DFT results

interstitial H in amorphous In-Al-Zn oxide (In:Al:Zn = 3:1:2), 154-atom sample no. 4, Fermi level at the conduction band minimum, against ½H2 / HSE (remark: a learned potential made the glass; the activation energy is too high, to judge by measurements on In-Ga-Zn oxides) / sum of the lowest formation energy and the long-range migration barrier, charge +1: 0.21 eV
clean Rh(111), intact adsorbed SiH2, adsorbed at a surface density of 1.01 × 10¹⁴ per cm² / r2SCAN on r2SCAN+rVV10 geometries (remark: partly dissociated, with a bond stretched by over 18%; at best metastable, as a reacted form is lower) / electron work function (EWF) with adsorbate: 5.04 eV
ordered ZnSe<sub>0.25</sub>S<sub>0.75</sub> in #215, Pt<sub>i</sub> defect, ordered alloy / r²SCAN / nearest-neighbour Pt–S distance, charge state +2: 2.46 Å / nearest-neighbour Pt–S distance, charge state +1: 2.24 Å / nearest-neighbour Pt–S distance, charge state 0: 2.29 Å
near-interface Si vacancy in HfO<sub>2</sub>/Si(001), 4.6 Å into the Si from interface 2, the lower (001) face of Si against HfO2, at a site bonded to 4 Si / HISS (remark: one site in one model; one charge is only metastable; the same calculation in HSE06 missed its lab check) / thermodynamic charge-state transition energy (+2/+1) from the top of the silicon valence band: -0.04 eV
β-Si<sub>3</sub>N<sub>4</sub>(0001) surface with 6.0 OH and 6.0 NH groups per nm², etch step (*N)2(*NH)SiF + HF(g) + NH3(g) → (*N)2SiF2···*NH2 + NH3(g) (HF adding across the Si-N back bond (to *NH), with NH3 as the proton's relay), 1.50 nm^2 surface supercell / r2SCAN+rVV10 (remark: not checked against measurements; the surface is metastable, as it has a lower form) / net reaction energy including product desorption, relative to the separated reactants: 0.19 eV / reaction energy from the separated reactants to the adsorbed products, before desorption: -0.69 eV / desorption energy of the volatile product: 0.88 eV
CH3CNC(CH2)CH2 adsorbate on the Co/Si-terminated CoSi2(110) facet / rev-vdW-DF2 (remark: this method missed its lab check; the surface itself rearranges) / formation energy relative to CH<sub>4</sub>(g), NH<sub>3</sub>(g) and H<sub>2</sub>(g): 4.48 eV
Cl/Si(111), reaction GeH2(g) + Cl* → GeH2Cl* (insertion in a surface bond) at a surface Si atom, slab area 1.15 nm² per cell / r2SCAN+rVV10 (remark: its k-points omit Γ, so the gap may be too wide) / E<sub>HOMO</sub> − E<sub>vac</sub> of the slab before the reaction step: -6.01 eV / slab LUMO energy relative to vacuum before the reaction step: -4.82 eV
GaAs(110), with one OH on each top Ga and one H on each top As, band of the O-H stretch of weakly hydrogen-bonded OH bonded to Ga (one mode per cell) at the reacting site after the step O-H* + MoO2Cl2 → O-MoO2Cl* + HCl, 1.4 nm² cell / r2SCAN+rVV10 (remark: the product may have lower forms; rough for a hydrogen-bonded group) / Morse-estimated fundamental ν<sub>01</sub>: 3516 cm-1
Ti impurity at a Σ19 [1-10](331) symmetric tilt GB in fcc Al, 0.87 nm² per solute atom / RPBE (remark: the same calculation in r2SCAN missed its lab check; may depend on the cell's size) / E<sub>seg</sub> at the most favorable segregation site, relative to a substitutional site in bulk Al (negative if bound): -0.05 eV
(111) surface of germanium with one H atop every top-layer Ge atom, etch step (*Ge)SiBr3 + Br(g) → *Ge• + SiBr4(g) (Br• breaking the last Si-Ge back bond, from the Si side), 1.25 nm^2 surface supercell / r2SCAN+rVV10 (remark: not checked against measurements; its electronic state is in doubt; without the halogen atom's spin-orbit coupling) / net reaction energy including product desorption, relative to the separated reactants: -1.00 eV / reaction energy from the separated reactants to the adsorbed products, before desorption: -1.32 eV
Pmc21 MgZnO<sub>2</sub> doped with 2.6×10^21 cm^-3 Nb on Mg sites (12.5% substitution), ordered alloy, neutral dopants in a periodic supercell, undoped r2SCAN lattice parameters, without SOC / r²SCAN (remark: not checked against measurements) / average energy above E<sub>V</sub> of the second-lowest majority-spin Nb d-derived level in the CB: 5.51 eV / minimum energy of the second-lowest majority-spin Nb d band within the conduction band, measured from the valence-band edge: 5.03 eV / maximum energy of the second-lowest majority-spin Nb d level within the conduction band above the VBM: 7.08 eV / occupied fraction of the second-lowest majority-spin Nb d-like level in the CB: 0.0 % / Nb character of the second-lowest majority-spin Nb d resonance in the conduction band: 53 %
amorphous In-Ga-O with In:Ga = 1:5, O atom (bonded to 1 In and 3 Ga; to 1 In and 2 Ga without the defect; 3.19 Å from the defect) at interstitial H (charge -1; as a hydroxyl; nearest metals Ga at 2.4 Å, Ga at 2.7 Å, In at 2.7 Å, Ga at 2.8 Å and In at 3.2 Å) / r²SCAN (remark: not checked against measurements; a learned potential made the glass; it may ionize in a larger cell; metals trap two of the electrons, and in HSE06 such forms are almost never as stable as charge +1; without the cell's charged background, about 0.2 eV higher per unit of positive charge; with the core hole its sign may differ) / O 1s binding energy shift without final-state effects, relative to the O average in the defect-free film: -0.19 eV / defect-induced initial-state shift in the O 1s binding energy of the same atom: -0.50 eV
w-AlN, N<sub>i</sub>-Si<sub>Al</sub> associate, charge +1, spin 1/2, about Cs symmetry, nucleus: Al with 4 N at 1.86 to 1.88 Å, 2.9 Å from the atom with the most spin / r2SCAN on HSE06 geometries / aluminum-27 nuclear quadrupole coupling eQV_zz/h: 6.65 MHz / net spin within the atom's Voronoi cell: -0.001 electrons
gas-phase oxidative addition Rh(MeCp) + HBr → RhH(MeCp)Br / ωB97X-D3(BJ) / Br···H distance for the cleaved bond in the product: 2.76 Å / Mayer bond index for the cleaved Br-H bond in the product: 0.03 / d(Rh–Br) of the new bond in the product: 2.38 Å / Mayer bond order (MBO) of the newly formed Rh–Br bond in the product: 0.88 / d(Rh–H) of the new bond in the product: 1.56 Å / Mayer bond order (MBO) of the newly formed Rh–H bond in the product: 0.90
dysprosium oxide (Dy<sub>2</sub>O<sub>3</sub>) in #206, Cr<sub>Dy</sub> defect, substitutional site 8a, coordination number 6 with O ligands, mean bond length at the site 2.28 Å / HSE (remark: less sure for a partly filled d or f shell; the host's gap may be too narrow; this method missed its lab check) / (2+/1+) double donor level above the valence band: 0.49 eV / (2+/1+) double donor level below the conduction band: 4.97 eV / (1+/0) donor level above the valence band: 1.44 eV / (1+/0) donor level below the conduction band: 4.02 eV / (0/1−) acceptor level above the valence band: 4.43 eV / (0/1−) acceptor level below the conduction band: 1.03 eV
gas-phase ligand exchange PtH(MeCp)(CH3)2 + SiH4 → PtH2(MeCp)(CH3) + SiH3CH3 / ωB97M-V//ωB97X-D3(BJ) (remark: not checked against measurements) / 298 K reaction enthalpy: -63.4 kJ mol⁻¹ / Gibbs free energy change for the reaction at 100 °C and 1 bar: -66.9 kJ mol⁻¹ / Gibbs free energy change for the reaction at 200 °C and 1 bar: -68.2 kJ mol⁻¹ / Gibbs free energy change for the reaction at 300 °C and 1 bar: -69.5 kJ mol⁻¹ / Gibbs free energy change for the reaction at 400 °C and 1 bar: -70.9 kJ mol⁻¹
clean Cu(111), O atom (bonded to O, and to 2 Cu of the surface) of intact adsorbed HO2, adsorbed at a surface density of 1.14 × 10¹⁴ per cm² / RPBE ΔSCF on r2SCAN+rVV10 geometries (remark: not checked against measurements; at best metastable, as a reacted form is lower) / O 1s BE shift from O with 2 bonded H neighbors in H<sub>2</sub>O vapor (WF of the adsorbate-free surface added): -4.61 eV
α-PbO<sub>2</sub>-type TiO<sub>2</sub> with 1 Ga and 1 P both substituting for Ti per 16 formula units, most stable configuration found, fully relaxed cell / HSE06 on r2SCAN+rVV10 geometries (remark: the same calculation in r2SCAN+rVV10 missed its lab check; the rutile cell can't hold a distortion that may lower it; these methods wrongly put other TiO2 phases below rutile; the α-PbO2-type cell's phonons weren't tested) / relative phase energy E − E(rutile): 25.9 meV per formula unit
reactant complex of the gas-phase abstraction Ru(Me-amd)2(CO)2 + OH → Ru(CH3NC(CH2)NCH3)(Me-amd)(CO)2 + H2O, doublet; Me-amd: N,N'-dimethylacetamidinate / r2SCAN-D4//ωB97X-D3(BJ) (remark: not checked against measurements) / relative enthalpy ΔH at 298 K (isolated reactants taken as zero): -51.9 kJ mol⁻¹
oxygen vacancy in amorphous In–Sn–O (In:Sn = 1:1), mean over sites, Fermi level at the conduction band minimum, against ½O<sub>2</sub> / HISS (remark: a learned potential made the glass; not checked against measurements; some of its traps are shallow in r2SCAN, and may ionise in a larger cell) / energy of formation for charge state 0: 3.45 eV
reaction Al(acac)I2* → AlI2* + acac* on Al/Cu-terminated θ-CuAl2(101), acac: acetylacetonate / harmonic transition-state theory on optB88-vdW//rev-vdW-DF2 (remark: the same calculation in rev-vdW-DF2 missed its lab check on barriers; the path may rise further; a lower minimum than the products' lies just after the saddle; only an estimate, as no saddle converged) / log10 of the reverse rate constant in s⁻¹ at 300 °C, per site at unit coverages: 11.9
tetragonal (P4mm) PbTiO<sub>3</sub>(001) sandwiched between short-circuited Ag(001) electrodes, 16 cation planes thick, ending in TiO<sub>2</sub> below and PbO above, fcc Ag strained to fit the film, abrupt single-domain model, polarized toward the top interface, planes counted from the interface that the polarization points away from / r2SCAN+rVV10 (remark: not checked against measurements; the electrode is strained by up to 5.0%) / cation–anion polar displacement along the film normal in cation plane 7: 0.28 Å / cation–anion polar displacement along the film normal in cation plane 8: 0.36 Å / cation–anion polar displacement along the film normal in cation plane 9: 0.28 Å / cation–anion polar displacement along the film normal in cation plane 10: 0.36 Å / cation–anion polar displacement along the film normal in cation plane 11: 0.28 Å / cation–anion polar displacement along the film normal in cation plane 12: 0.37 Å
the reaction Si2H6* → SiH3SiH2* + H* on Si-terminated NbSi2(10-12) precovered with 7.8 CH3O per nm², 1.53 nm² cell / RPBE//rev-vdW-DF2 (remark: the surface itself rearranges; an adsorbed state may be short-lived; it may split as it lands; the barrier may be far too high, as the top wasn't joined to the reactant; no saddle, as the path falls straight to the products; the reactant is unbound in this method, so this means little) / peak energy of the proposed reaction pathway with respect to the adsorbed reactant: 2.06 eV
splitting of Ti(HI)(NH)I<sub>3</sub>* into Ti(NH)I<sub>3</sub>* + HI* on the mixed nitrogen/titanium-terminated TiN(100) surface / rev-vdW-DF2 (remark: this method missed its lab check) / reaction barrier measured from the adsorbed reactant: 0.06 eV
calcium- and germanium-codoped wurtzite GaN, with 4.17% and 4.17% of cation sites occupied, respectively, σ = 0, monodomain, single SQS configuration, Ga<sub>44</sub>Ca<sub>2</sub>Ge<sub>2</sub>N<sub>48</sub> / r2SCAN+rVV10 / clamped-ion contribution to the piezoelectric constant e33: -0.85 C/m² / e33^int: 1.66 C/m² / clamped-ion elastic stiffness constant c33: 445 GPa
ordered Mg<sub>0.5</sub>Zn<sub>0.5</sub>O in #26, Al<sub>i</sub> defect, ordered alloy / r2SCAN with HSE06 band edges (remark: a lower state may be missing; an unsure finite-size correction; such peaks were too low in GaN) / emission peak energy for radiative hole capture in charge state +1: 1.73 eV
the reaction Hf(NH2)Cl* → Hf(HCl)(NH)* on Hf/N-terminated HfN(100) / rev-vdW-DF2 (remark: this method missed its lab check) / reaction barrier measured from the adsorbed reactant: 3.58 eV
chlorinated monoclinic HfO2(-111), with 9.2 Cl per nm², reaction Hf* + 4 Cl* + 3 Htfac(g) → Hf vacancy + HfCl(tfac)3(g) + 3 HCl(g) (tfac = trifluoroacetylacetonate) at a top Hf atom (originally bonded to 4 O and 3 Cl), 1.31 nm² cell / RPBE//r2SCAN+rVV10 (remark: r2SCAN+rVV10 missed its lab check on which materials etch; includes the strain of a crowded layer; may include a rearrangement of the surface) / overall reaction energy, normalised to the number of atoms removed: -2.16 eV
Ag atom inserted into amorphous Ni<sub>55</sub>W<sub>45</sub>, atom relaxed after insertion at the largest voids, unweighted mean over sites / r²SCAN (remark: a learned potential made the glass) / Bader effective charge of Ag at its stable site, positive for electron loss: -0.41 e / atomic volume of Ag at its relaxed site from Bader analysis: 15.4 Å³ / magnetic moment of Ag at rest (not at a saddle point): 0 μ_B / nearest-neighbour distance from Ag at its equilibrium position: 2.50 Å
ordered Ga<sub>0.25</sub>Al<sub>0.75</sub>P in #215, Ag<sub>Ga</sub> defect, ordered compound, μ<sub>i</sub> set to the pure elements / r2SCAN with HSE06 band edges + a polaron self-interaction correction (remark: not checked against measurements) / defect formation enthalpy with the Fermi energy at midgap: 2.78 eV / energetically most favorable charge state, Fermi level halfway between VBM and CBM: -1 e
amorphous In-Zn-O with In:Zn = 1:5, Zn atom (neighbours O at 1.89, 1.90 and 1.91 Å; nearest metal Zn at 2.85 Å; 3.72 Å from the defect) at an O vacancy (charge +2; the missing O was bonded to 1 In and 3 Zn; nearest metals Zn at 1.7 Å, Zn at 1.9 Å, Zn at 2.5 Å, In at 2.7 Å and Zn at 3.3 Å) / LAK on r2SCAN geometries (remark: such values missed their lab check; a learned potential made the glass; includes a lasting rearrangement of the glass) / ⁶⁷Zn quadrupole coupling constant (C_Q): 52.7 MHz / η (EFG): 0.11
Pca2₁ ZrO<sub>2</sub> with 6.25% In on cation sites, compensated by vacancies on 1.56% of O sites, film orientation (001), biaxial strain -2%, one Zr<sub>30</sub>In<sub>2</sub>O<sub>63</sub> SQS, switching path: uniform, via Pbcm, oxygen through the cation planes / LDA (remark: not checked against measurements) / energy of the polarization-reversed state with respect to the starting state, for a fixed dopant arrangement: 10.8 meV per formula unit / P<sub>s</sub> along c (ΔP/2): 67.5 μC/cm2